Calculated properties

| crystal | symmetry | case | theory | shortest F-Zr distance [Å] | shortest F-N distance [Å] | distance of F from the nearest ideal Zr site (a vacated one) [Å] |
|---|---|---|---|---|---|---|
| zirconium mononitride (ZrN) | Fm-3m | fluorine trapped by the zirconium vacancy, F with 3 Zr and 4 N neighbors | r²SCAN | 2.18 | 2.23 | 1.37 |